Calculated properties

Task: estimate the transition-state theory on r2SCAN+rVV10 result for tetrakis(dimethylamido)hafnium adsorbed on a full inhibitor layer of pentanenitrile (bound by BuCN → C5H8N* + ½ H2; 2.5 per nm²), less one molecule per cell, on bare ruthenium(0001) (surface cell area 1.57 nm²) (remark: not checked against measurements; with estimated vibrations).
Answer: Arrhenius activation energy E_a,des for desorption of the intact molecule, T = 250 °C 2.15 eV, log10 of the prefactor of molecular desorption in s⁻¹ at 250 °C 23.6, log10[k_des,mol (s⁻¹)] at 150 °C -2.0, log10[k_des,mol (s⁻¹)] at 250 °C 2.9 and log10[k_des,mol (s⁻¹)] at 350 °C 6.2

Q: What does transition-state theory on optB88-vdW//r2SCAN+rVV10 give for tetrakis(dimethylamido)hafnium adsorbed on a full inhibitor layer of diethyl disulfide (bound by Et2S2 → 2 C2H5S*; 2.7 per nm²), less one molecule per cell, on bare tungsten(110) (surface cell area 1.48 nm²) (remark: not checked against measurements; with estimated vibrations)?
A: The Arrhenius activation energy E_a,des for desorption of the intact molecule, T = 250 °C is 1.02 eV, the log10[k_des,mol (s⁻¹)] at 150 °C is 6.9, the log10[k_des,mol (s⁻¹)] at 250 °C is 9.3 and the log10[k_des,mol (s⁻¹)] at 350 °C is 10.8.

Task: estimate the transition-state theory on HSE06-D3(BJ)//r2SCAN+rVV10 result for HfCl4 adsorbed on a full inhibitor layer of (dimethylamino)dimethyl(octyl)silane (bound by SiMe2(nOct)(NMe2) + H* → SiC10H23* + C2H7N; 2.8 per nm²) on a-SiO2 (4.1 OH/nm²) (surface cell area 1.45 nm²) (remark: not checked against measurements; one patch of a glass that a learned potential made; the slab has a lower form; with estimated vibrations).
Answer: Arrhenius activation energy E_a,des for desorption of the intact molecule, T = 250 °C 0.67 eV, log10[k_des,mol (s⁻¹)] at 150 °C 8.5, log10[k_des,mol (s⁻¹)] at 250 °C 10.0 and log10[k_des,mol (s⁻¹)] at 350 °C 11.1

Task: estimate the transition-state theory on rev-vdW-DF2//r2SCAN+rVV10 result for tris(methylcyclopentadienyl)yttrium adsorbed on a full inhibitor layer of butanethiol (bound by BuSH + OH* → C4H9S* + H2O; 3.3 per nm²), less one molecule per cell, on a-HfO2 (6.7 OH/nm²) (surface cell area 1.19 nm²) (remark: not checked against measurements; one patch of a glass that a learned potential made; with estimated vibrations).
Answer: Arrhenius activation energy E_a,des for desorption of the intact molecule, T = 250 °C 1.20 eV, log10[k_des,mol (s⁻¹)] at 150 °C 5.5, log10[k_des,mol (s⁻¹)] at 250 °C 8.2 and log10[k_des,mol (s⁻¹)] at 350 °C 10.1

Task: estimate the transition-state theory on HSE06-D3(BJ)//r2SCAN+rVV10 result for H2 adsorbed on amorphous WO3 with 4.1 OH per nm² (a model of tungsten's native oxide), carrying the product of O-H* + Ru(EtCp)(NC4H4) → O-Ru(EtCp)* + pyrrole (surface cell area 1.46 nm²) (remark: not checked against measurements; includes a rearrangement of the surface; one patch of a glass that a learned potential made; the reference surface relaxed to a lower form).
Answer: Arrhenius activation energy E_a,des for desorption of the intact molecule, T = 250 °C 0.51 eV, log10[k_des,mol (s⁻¹)] at 150 °C 9.2, log10[k_des,mol (s⁻¹)] at 250 °C 10.3, log10[k_des,mol (s⁻¹)] at 350 °C 11.1 and log10[k_des,mol (s⁻¹)] at 450 °C 11.7

Q: What does transition-state theory on HSE06-D3(BJ)//r2SCAN+rVV10 give for H2O adsorbed on a full inhibitor layer of (dimethylamino)trimethylsilane (bound by SiMe3(NMe2) + H* → SiC3H9* + C2H7N; 2.8 per nm²) on wurtzite CoO(0001) with 5.7 bridging OH per nm² (a model of native cobalt oxide) (surface cell area 1.40 nm²) (remark: r2SCAN+rVV10 missed its lab check on layers' densities and losses; includes a rearrangement of the surface)?
A: The Arrhenius activation energy E_a,des for desorption of the intact molecule, T = 250 °C is 0.44 eV, the log10[k_des,mol (s⁻¹)] at 150 °C is 11.8 and the log10[k_des,mol (s⁻¹)] at 250 °C is 12.8.

Task: estimate the transition-state theory on rev-vdW-DF2//r2SCAN+rVV10 result for MoCl5 adsorbed on a full inhibitor layer of butanethiol (bound by BuSH → C4H9S* + ½ H2; 7.0 per nm²), less one molecule per cell, on bare rhodium(111) (surface cell area 0.99 nm²) (remark: not checked against measurements; each molecule is taken to wait as the bound ion; its electronic state is in doubt; r2SCAN+rVV10's magnetism here may be an artefact; the adsorbed precursor is ionized, so this holds only at about one per cell; the reference layer relaxed to a lower form; with estimated vibrations).
Answer: Arrhenius activation energy E_a,des for desorption of the intact molecule, T = 400 °C 1.05 eV, log10[k_des,mol (s⁻¹)] at 250 °C 6.7, log10[k_des,mol (s⁻¹)] at 400 °C 9.0 and log10[k_des,mol (s⁻¹)] at 550 °C 10.4

Q: What does transition-state theory on optB88-vdW//r2SCAN+rVV10 give for bis(ethylcyclopentadienyl)ruthenium adsorbed on Si0.5Ge0.5(100)-(2×1), with one H on each dimer atom (1.22 nm² cell) (remark: not checked against measurements; one random arrangement of the alloy)?
A: The Arrhenius activation energy E_a,des for desorption of the intact molecule, T = 250 °C is 0.75 eV, the log10[k_des,mol (s⁻¹)] at 150 °C is 8.3, the log10[k_des,mol (s⁻¹)] at 250 °C is 10.0, the log10[k_des,mol (s⁻¹)] at 350 °C is 11.1 and the log10[k_des,mol (s⁻¹)] at 450 °C is 11.9.

Task: estimate the transition-state theory on HSE06-D3(BJ)//r2SCAN+rVV10 result for tricarbonyl(trimethylenemethane)ruthenium adsorbed on a full inhibitor layer of butanethiol (bound by BuSH + NH2* → C4H9S* + NH3; 3.4 per nm²), less one molecule per cell, on silicon (100)-(2×1) surface in which every dimer carries one NH2 group and one hydrogen atom (NH2 always on the same side of the row) (surface cell area 1.18 nm²) (remark: not checked against measurements; with estimated vibrations).
Answer: Arrhenius activation energy E_a,des for desorption of the intact molecule, T = 250 °C 0.48 eV, log10[k_des,mol (s⁻¹)] at 150 °C 11.8 and log10[k_des,mol (s⁻¹)] at 250 °C 12.9

Q: What does transition-state theory on r2SCAN+rVV10 give for MoCl5 adsorbed on a full inhibitor layer of trichloro(propyl)silane (bound by Si(nPr)Cl3 → SiC3H7Cl2* + Cl*; 1.7 per nm²) on clean TiN(100) surface (surface cell area 1.78 nm²) (remark: not checked against measurements; with estimated vibrations)?
A: The Arrhenius activation energy E_a,des for desorption of the intact molecule, T = 400 °C is 3.27 eV, the log10[k_des,mol (s⁻¹)] at 250 °C is -12.2, the log10[k_des,mol (s⁻¹)] at 400 °C is -5.2 and the log10[k_des,mol (s⁻¹)] at 550 °C is -0.7.

Q: What does transition-state theory on r2SCAN+rVV10 give for MoCl5 adsorbed on a full inhibitor layer of benzoic acid (bound by PhCOOH → C7H5O2* + ½ H2; 2.0 per nm²) on bare molybdenum(110) (surface cell area 1.54 nm²) (remark: not checked against measurements; with estimated vibrations)?
A: The Arrhenius activation energy E_a,des for desorption of the intact molecule, T = 400 °C is 2.32 eV, the log10 of the prefactor of molecular desorption in s⁻¹ at 400 °C is 18.1, the log10[k_des,mol (s⁻¹)] at 250 °C is -4.3, the log10[k_des,mol (s⁻¹)] at 400 °C is 0.7 and the log10[k_des,mol (s⁻¹)] at 550 °C is 3.8.

Q: What does transition-state theory on r2SCAN+rVV10 give for bis(ethylcyclopentadienyl)ruthenium adsorbed on a full inhibitor layer of butanethiol (bound by BuSH + OH* → C4H9S* + H2O; 3.8 per nm²) on OH-terminated disordered RuO2 layer on Ru(0001) at 3.8 OH/nm², modelling native ruthenium oxide (surface cell area 1.57 nm²) (remark: not checked against measurements; one patch of a glass that a learned potential made; with estimated vibrations)?
A: The Arrhenius activation energy E_a,des for desorption of the intact molecule, T = 250 °C is 0.62 eV, the log10 of the prefactor of molecular desorption in s⁻¹ at 250 °C is 18.2, the log10[k_des,mol (s⁻¹)] at 150 °C is 10.9 and the log10[k_des,mol (s⁻¹)] at 250 °C is 12.3.

Task: estimate the transition-state theory on rev-vdW-DF2//r2SCAN+rVV10 result for bis(ethylcyclopentadienyl)ruthenium adsorbed on a full inhibitor layer of butylphosphonic acid (bound by BuPO3H2 + OH* → PC4H10O3* + H2O; 3.4 per nm²), less one molecule per cell, on native oxide of molybdenum, modeled as amorphous MoO3 with 4.1 OH per nm² (surface cell area 1.46 nm²) (remark: not checked against measurements; may be too low, as electrons probably enter the slab's coarsely sampled conduction band; one patch of a glass that a learned potential made; the reference layer relaxed to a lower form; with estimated vibrations).
Answer: Arrhenius activation energy E_a,des for desorption of the intact molecule, T = 250 °C 0.87 eV, log10[k_des,mol (s⁻¹)] at 150 °C 7.9, log10[k_des,mol (s⁻¹)] at 250 °C 9.9 and log10[k_des,mol (s⁻¹)] at 350 °C 11.2

Q: What does transition-state theory on ωB97M-V//r2SCAN+rVV10 give for tetrakis(dimethylamido)zirconium adsorbed on a full inhibitor layer of butanethiol (bound by BuSH + OH* → C4H9S* + H2O; 3.0 per nm²), less one molecule per cell, on hydroxylated monoclinic ZrO2 (-111) surface with a bridging OH density of 4.5 nm⁻² (surface cell area 1.33 nm²) (remark: not checked against measurements; it binds more strongly between the inhibitors; with estimated vibrations)?
A: The Arrhenius activation energy E_a,des for desorption of the intact molecule, T = 250 °C is 1.72 eV, the log10[k_des,mol (s⁻¹)] at 150 °C is 4.7, the log10[k_des,mol (s⁻¹)] at 250 °C is 8.6 and the log10[k_des,mol (s⁻¹)] at 350 °C is 11.2.

Task: estimate the transition-state theory on optB88-vdW//r2SCAN+rVV10 result for tetrakis(dimethylamido)hafnium adsorbed on a full inhibitor layer of pinacolborane (bound by HBpin + H* → BC6H12O2* + H2; 1.7 per nm²), less one molecule per cell, on NH2/NH-terminated amorphous Si3N4 (4.3 NH2/nm², 4.3 NH/nm²) (surface cell area 1.16 nm²) (remark: not checked against measurements; crowded by its periodic images; one patch of a glass that a learned potential made; the slab has a lower form; with estimated vibrations).
Answer: Arrhenius activation energy E_a,des for desorption of the intact molecule, T = 250 °C 1.40 eV, log10[k_des,mol (s⁻¹)] at 150 °C 8.1 and log10[k_des,mol (s⁻¹)] at 250 °C 11.3

Task: estimate the transition-state theory on optB88-vdW//r2SCAN+rVV10 result for RuO4 adsorbed on a full inhibitor layer of thiophene (bound by thiophene → C4H3S* + ½ H2; 4.7 per nm²), less one molecule per cell, on bare copper(111) (surface cell area 1.48 nm²) (remark: not checked against measurements; with estimated vibrations).
Answer: Arrhenius activation energy E_a,des for desorption of the intact molecule, T = 250 °C 2.74 eV, log10[k_des,mol (s⁻¹)] at 150 °C -15.6, log10[k_des,mol (s⁻¹)] at 250 °C -9.4 and log10[k_des,mol (s⁻¹)] at 350 °C -5.1

Q: What does transition-state theory on r2SCAN+rVV10 give for (dimethylamino)trimethylsilane adsorbed on clean distorted cubic-phase TaN(100) (surface cell area 1.54 nm²) (remark: not checked against measurements; a structure isn't fully relaxed; the ideal slab's distortion is peculiar to this cell)?
A: The Arrhenius activation energy E_a,des for desorption of the intact molecule, T = 250 °C is 1.34 eV, the log10 of the prefactor of molecular desorption in s⁻¹ at 250 °C is 19.9, the log10[k_des,mol (s⁻¹)] at 150 °C is 4.0, the log10[k_des,mol (s⁻¹)] at 250 °C is 7.0, the log10[k_des,mol (s⁻¹)] at 350 °C is 9.1 and the log10[k_des,mol (s⁻¹)] at 450 °C is 10.5.

Q: What does transition-state theory on r2SCAN+rVV10 give for tricarbonyl(1,3-cyclohexadiene)ruthenium adsorbed on bare Co(0001) (0.84 nm² cell)?
A: The Arrhenius activation energy E_a,des for desorption of the intact molecule, T = 250 °C is 2.81 eV, the log10 of the prefactor of molecular desorption in s⁻¹ at 250 °C is 20.4, the log10[k_des,mol (s⁻¹)] at 150 °C is -13.1, the log10[k_des,mol (s⁻¹)] at 250 °C is -6.7, the log10[k_des,mol (s⁻¹)] at 350 °C is -2.3 and the log10[k_des,mol (s⁻¹)] at 450 °C is 0.8.